Calculated properties

AuScO2 in R-3m by TASK -> theoretical band gap 2.70 eV
Ta2CN in P63/mmc by r²SCAN -> mass per unit volume 14.75 g/cm³, energy above the convex hull of competing phases 68 meV/atom, E_coh per atom 8.03 eV atom⁻¹, total DOS at the Fermi energy 0.39 per eV per atom
zinc blende BeTe by r²SCAN -> shear modulus of elasticity 43 GPa, E 103 GPa
Ti7MnFe16Si8 in R3m, (10-14) surface by r²SCAN -> surface energy σ 2.56 J/m^2
MgIn4Se7 in P21, (3 0 -2) surface plane by r²SCAN -> surface energy σ 0.41 J/m^2
SrCdSi in F-43m by r2SCAN+rVV10 -> mass per unit volume 4.61 g/cm³, energy above the convex hull of competing phases 153 meV/atom, E_coh per atom 2.99 eV atom⁻¹
MgB2 in Cmmm by r²SCAN -> theoretical band gap 0.00 eV [observed: MgB2 (P6/mmm): band gap = 0 eV (a metal, no gap)]
GeSiSe3 in C2/m by DD-r2SCANH with spin-orbit coupling -> theoretical band gap 1.82 eV
Th2S3 in Pnma by time-dependent r2SCAN -> main peak position of the TDDFT energy-loss function 27.6 eV
Ba6SrYb2Al6O18 in Pnnm by r²SCAN -> bulk modulus B 102 GPa
BaRe2Si2 in Fddd by Meep, on r2SCAN -> dense-line contrast of the mask 95.8 %, best focus (BF) difference between two pitches on the photomask 6.2 nm
HfTe4 in P21/m by vdW-DF3-opt2 -> volume 32.4 A^3/atom